First-principles data

Formula, Case, Method, Remark, Result
HCl-mediated Ge–O bond cleavage of Ge(OH)3-OH in water, "1 M pre-complexed etchant, +3 explicit H2O, associative route, alternative to the lowest route found", ωB97M-V/C-PCM//B3LYP-D4, this method missed its lab check, Gibbs free energy of activation ΔG‡ at 25 °C for the greatest climb from the reactants or any previously reached minimum 21.2 kJ/mol
wet-etch step in which aqueous HF2⁻ breaks the Si-N bond of the SiCN cluster model Si(CH3)(OH)2-NHSiH3, "1 M etchant, 3 more waters treated explicitly, associative channel", PBE0-D3(BJ)/SMD//B3LYP-D4, this method missed its lab check; ωB97M-V's Si-N barriers are far below those from measured etch rates, Gibbs free energy of activation ΔG‡ at 25 °C for the greatest climb from the reactants or any previously reached minimum 68.4 kJ/mol; log10 of the Eyring rate constant per bond (s⁻¹) at 25 °C and 1 M etchant 0.8
"aq. H2O2 oxidation of Ge(SiH3)(OH)2-SiH3 (Ge-Si bond, SiGe cluster model)", "1 M etchant, 6 extra explicit solvent waters, competing path to the lowest found, oxidation in multiple steps", ωB97M-V/C-PCM//B3LYP-D4, this method missed its lab check; ωB97M-V's barriers for Ge and SiGe are far above those from measured etch rates, Gibbs free energy of activation ΔG‡ at 25 °C for the greatest climb from the reactants or any previously reached minimum 103.4 kJ/mol
the aqueous cleavage of the Si-N bond of Si(NH2)3-N(SiH3)2 (a cluster model of silicon nitride) by H2SO4, "3 further explicit waters, etchant at 1 mol/L, its parts already together, an alternative to the lowest path found, associative path", LC-ωPBE-D3(BJ)/SMD//B3LYP-D4, this method missed its lab check; ωB97M-V's Si-N barriers are far below those from measured etch rates, Gibbs free energy of activation ΔG‡ at 25 °C for the greatest climb from the reactants or any previously reached minimum 78.9 kJ/mol
aqueous cleavage of the Sn-O bond of Sn(CH3)(OH)2-OSn(OH)2CH3 (a cluster model of a tin-oxo resist) by HF with H3O⁺, "pathway via initial coordination of the entering group to the metal, an alternative to the lowest one located, 3 additional explicit waters, preassembled etchant at 1 mol/L", LC-ωPBE-D3(BJ)/SMD//B3LYP-D4, "this method missed its lab check; the metal has fewer neighbors than in many solids, so may react far more easily than its film; the metal may hold too few waters; ωB97M-V's barriers on metals are below measured ones; forms with a further bridge, which can be much lower, were left out", Gibbs free energy of activation ΔG‡ at 25 °C for the greatest climb from the reactants or any previously reached minimum 53.7 kJ/mol
aqueous reaction in which H2O2 oxidizes the silicon–silicon bond of SiHF-Si on an edge of the hydrogen-capped ten-silicon cage representing the silicon (100) face, "microsolvated by 3 additional H2O, c(etchant) = 1 mol/L, oxidation in multiple steps", PBE0-D3(BJ)/SMD//B3LYP-D4, this method missed its lab check, Gibbs free energy of activation ΔG‡ at 25 °C for the greatest climb from the reactants or any previously reached minimum 78.4 kJ/mol; log10 of the Eyring rate constant per bond (s⁻¹) at 25 °C and 1 M etchant -0.9
Si–Si bond cleavage by water in the Si cluster model Si(SiH3)2F-SiH3 in the aqueous phase, "in neat water with 3 additional explicit waters, associative route", ωB97M-V/SMD//B3LYP-D4, this method missed its lab check, Gibbs free energy of activation ΔG‡ at 25 °C for the greatest climb from the reactants or any previously reached minimum 101.9 kJ/mol; log10 of the per-bond transition state theory rate in s⁻¹ at 25 °C in pure H2O -5.1
the aqueous cleavage of the Sn-O bond of Sn(OH)3-OSn(OH)3 (a cluster model of SnO2) by F⁻, "3 further explicit waters, etchant at 1 mol/L, a path on which the metal first binds the new group", r²SCAN-D4/SMD//B3LYP-D4, "this method missed its lab check; another path, with a much lower barrier, may be taken instead; the metal has fewer neighbors than in many solids, so may react far more easily than its film; the metal may hold too few waters; ωB97M-V's barriers on metals are below measured ones; forms with a further bridge, which can be much lower, were left out", Gibbs free energy of activation ΔG‡ at 25 °C for the greatest climb from the reactants or any previously reached minimum 40.1 kJ/mol; log10 of the Eyring rate constant per bond (s⁻¹) at 25 °C and 1 M etchant 5.8